## wurtzite AlN (P63mc), Ga on Al's site next to a vacancy of Al, charge -2, spin 1/2, about Cs symmetry, nucleus: Al with 4 N at 1.86 to 1.90 Å, 1.86 Å from the atom with the most spin, mean of 2 alike
DD-PBE0 on HSE06 geometries results
remark: the isotropic part lacks core polarization
isotropic component of the aluminum-27 hyperfine interaction: -28.9 MHz
b(²⁷Al) = (A<sub>∥</sub> − A<sub>iso</sub>)/2: 1.29 MHz